First-principles data

a (100) superlattice of anatase TiO2 and ZrO2, 2 and 1 cation planes in turn, stress-free, space group C2/m
functional: r2SCAN+rVV10
remark: not checked against measurements
average bond length at the Ti sites: 1.971 Å
minimum Ti bond distance d_min: 1.900 Å
effective coordination number of Ti: 5.9
maximum deviation of titanium from its ideal crystallographic position: 0.06 Å
average bond length at the Zr sites: 2.047 Å
minimum Zr bond distance d_min: 2.006 Å

a-HfO2 with an OH site density of 6.7 sites/nm², HfCl4 adsorbed on a full inhibitor layer of acetylacetone (enol) (bound by Hacac + OH* → C5H7O2* + H2O; 3.3 per nm²), simulation cell cross-section 1.19 nm²
functional: rev-vdW-DF2//r2SCAN+rVV10
remark: not checked against measurements; one patch of a glass that a learned potential made; the adsorbed precursor has a lower state, perhaps behind a barrier
adsorption energy for molecular (undissociated) adsorption, negative if favourable: -0.47 eV

Ag-on-Ru substitutional defect at a CsCl-type RuAl Σ5 (310)[001] symmetric tilt CSL boundary, 1.18 at/nm² of solute
functional: GGA-PBEsol
remark: not checked against measurements; the solute's site lies off the boundary plane
E_seg at the most stable site vs. the same site type in bulk RuAl (negative if bound): -0.02 eV

a-SiO2 terminated by OH at an areal density of 4.1 nm⁻², band of the torsion of OH bonded to Si (one mode per cell) at the reacting site before the step O-H* + O-Hf(C5H5)(NMe2)2* → (O)2Hf(C5H5)(NMe2)* + HNMe2 (earlier: HfCp(NMe2)3 binds at O-H and loses NMe2 as HNMe2), supercell cross-section 1.5 nm²
functional: r2SCAN+rVV10
remark: such values missed their lab check in r2SCAN+rVV10; one small patch, and a learned potential made the glass
harmonic normal-mode frequency: 896 cm-1
harmonic frequency with H replaced by D: 648 cm-1

CoSi2 (Fm-3m), Co_Si-V_Si pair
functional: r²SCAN
remark: not checked against measurements; its lowest form is 2 × Si vacancy plus Co interstitial; a lower path may exist
volume of migration: 5.5 Å³
modulus of the transition state's imaginary vibrational frequency: 3.6 THz

amorphous In-Ga-Zn-O (In:Ga:Zn = 1:3:2), In atom (bonded to 5 O; to 6 O without the defect; 2.47 Å from the defect) at an O vacancy (charge 0; the missing O was bonded to 1 In, 1 Ga and 1 Zn; nearest metals Zn at 1.5 Å, Ga at 1.6 Å, In at 2.5 Å, Ga at 3.1 Å and Ga at 3.1 Å)
functional: r²SCAN
remark: not checked against measurements; a learned potential made the glass; with the core hole its sign may differ
initial-state In 1s core-level binding energy shift relative to the In average in the defect-free film: 0.42 eV
In 1s BE shift (initial state only, same atom, defective minus pristine): 0.36 eV

diamond cubic Si (Fd-3m), interstitial Zr, charge +1, spin 3/2, about Td symmetry
functional: PBEsol on HSE06 geometries
total net spin on silicon atoms: 2.44 electrons
total net spin on zirconium atoms: 0.56 electrons

a Ga dangling bond (backed by two As and one O) near the interface of Al2O3 on Ga-terminated GaAs(001), 0.8 Å into the GaAs from interface 1, the upper cation-terminated (001) face of GaAs against Al2O3, total charge 0, reaction: Ga• + H2O → Ga-OH + H
functional: LC-ωPBE
remark: one path at one site in one model; the released atom ends up bonded, not free; an end point may not be fully relaxed; the products have a lower arrangement; not checked against measurements
EFS relative to neutral DB + H2O(g): 0.07 eV

Ni-terminated fluorite NiSi2(100) with a flat, clean surface, (1×1) surface cell
functional: PBEsol + Boltzmann transport
remark: the same calculation in r2SCAN missed its lab check on pure metals
non-specularity 1 − p of electron scattering (0 if specular): 0.164
resistivity size-effect coefficient per surface, Δρ × t, thick-film limit: 3.08 μΩ cm nm
pre-relaxation diffuseness 1 - p of electron scattering (0 if perfectly specular): 0.227
thickness-normalised excess resistivity Δρ·d for one surface of a thick film, 100% diffuse scattering: 18.72 μΩ cm nm

0.463 at.% P-substituted Ge (Fd-3m, impurity density 2.0×10²⁰ cm⁻³), periodically repeated neutral dopants, lattice constants fixed at the undoped r2SCAN values, no SOC, L-point conduction band edge
functional: LAK on r2SCAN geometries
remark: the same calculation in HSE06 missed its lab check
BM shift (undoped host, RBA, same electron density n): 0.170 eV
rigid-band electron optical effective mass of the undoped host at equal carrier density: 0.152 mₑ
bare plasma frequency ωp of the pristine host under rigid-band n-type doping to the same carrier density: 1.36 eV

Σ37 (743)[-111] symmetric tilt grain boundary in bcc Nb
functional: GGA-PBEsol
remark: the same calculation in r2SCAN missed its lab check; may depend on the cell's size
grain boundary energy: 0.752 J m-2

HF + Si(OH)2(NHSiH3)2 reaction yielding SiH3(NH2) + SiF(OH)2(NHSiH3) in water, solutes in molecular (undissociated) form, 1 M in pure water, implicit solvation only
functional: ωB97M-V/SMD//B3LYP-D4
remark: checked against only a few measurements; the continuum hydrates HF too weakly
free-energy change ΔG from reactants to products at 25 °C: -71.8 kJ/mol
electronic energy difference ΔEel (products minus reactants): -66.3 kJ/mol